Compound, Space group, System, Theory, Remark, Result
Pt3Au2Cu4(100) surface, "C2/m, no. 12", slab thickness = 4.0 Å, HSE, -, work function 4.68 eV
ScNiAl2, Cmcm, "(001) surface, 16.6 Å film", GAM, doubtful: it includes the strain energy of another functional's geometry, surface energy 2.54 J/m2
KAlSiO4, "I-4, no. 82", -, HSE, -, computed widest gap near the Fermi level 6.463 eV; computed gap between filled and empty levels 6.463 eV
Ti4Fe3Pd, "P4/mmm, no. 123", "Ru_Fe (site 1 of 3), substitution level 1/12", r²SCAN, doubtful, lattice constant a 4.297 Å; lattice constant c 6.107 Å; mean distance from the doped site to its 8 nearest neighbours 2.625 Å; change in volume per atom 0.537 %